formula	case	functional	remark	E$_b$ (positive if bound) vs. H_i at a depth of 7.9 Å in Si, at E$_F$ = E$_v$(Si) [eV]	BE vs. interstitial H at depth 7.9 Å in Si (E$_F$ at Si midgap, positive = bound) [eV]	binding energy E$_B$ in the n-type limit (E$_F$ at the Si CBM, reference: H interstitial 7.9 Å into the Si, positive means bound) [eV]
N on Si's site with added H near the interface of HfO2 on Si(001)	1.8 Å into the Si from interface 1, the upper (001) face of Si against HfO2	hybrid DFT (HSE06)	one site in one model; includes a wider rearrangement of the stack; its depth differs with its charge; not checked against measurements	2.60	2.60	1.96